| Formula | Symmetry | Case | Theory | Remark | Calculated E_g^dir [eV] |
|---|---|---|---|---|---|
| Ga2AlNP2 | Imm2 | -3% (001) biaxial strain | PBEsol | doubtful: the gap is so narrow that the bands may be crossed or inverted | 0.030 |